According to LAK with a full core hole on r2SCAN geometries, an O atom (neighbours In at 2.08 Å (which has 5 O), In at 2.16 Å (6 O), In at 2.17 Å (6 O), In at 2.50 Å (6 O)) in In-Ga-Zn oxide (amorphous, 4:1:1 metal atomic ratio) (defect-free, quenched sample 2, 1 eV broadening, energy scale calibrated to ZnO's measured peak) (remark: not checked against measurements; a learned potential made the glass) has a maximum cross-section σ_max of the 1st of 2 O K-edge absorption peaks of 0.94 Mb and a σ_abs at O K-edge peak 2 of 2 of 0.71 Mb.